Calculated properties

| formula | system | theory | remark | O 1s core-electron binding energy shift (ΔCEBE) relative to the pristine lattice [eV] |
|---|---|---|---|---|
| corundum (aluminium oxide) | hydrogen in an interstitial position complexed with hydrogen in an interstitial position, charge 0, atom: O with 4 Al at 1.87 to 2.01 Å, 1.8 Å from the defect | HSE06 ΔSCF on r2SCAN geometries | such values missed their lab check | -0.06 |